When cubic YFe4Cu3O12 in Im-3 (noncollinear tetrahedral spin configuration) is calculated with AM05, the magnetic moment is 0.00 μB/atom.

When orthorhombic Mn6CoPtNi4 in Amm2 is calculated with r2SCAN, the volume is 12.8 Å³/atom.

We ran RS-DDH on quartz (SiO2) in P3221 and found that its theoretical band gap is 10.13 eV. Measurements on it find a band gap of 9.0 eV (quartz, approximate).

We ran r2SCAN on monoclinic ZnVO3 in C2/c (nonmagnetic calculation) and found that its theoretical band gap is 0.00 eV.

We ran r2SCAN on Sn3GeTe4 in P2/c (-1.5% uniaxial strain along [001]) (remark: doubtful: the gap is so narrow that the bands may be crossed or inverted) and found that its theoretical band gap is 0.10 eV.

We ran LDA on rhombohedral Hf2Pb2C in R-3m and found that its density of states within about 0.2 eV of the Fermi level is 0.539 states/eV per atom.

When orthorhombic Pb3VN3 in Cmcm is calculated with r2SCAN, the density is 8.895 g/cm³, the mean distance to the nearest neighbour is 2.099 Å, the lattice constant a is 8.674 Å, the lattice constant b is 11.41 Å, the lattice constant c is 5.391 Å and the mean distance from the Pb site to its 5 nearest neighbours is 2.797 Å.

We ran r2SCAN on orthorhombic In4SnSb2Se in Ama2 and found that its formation energy is -0.25 eV/atom.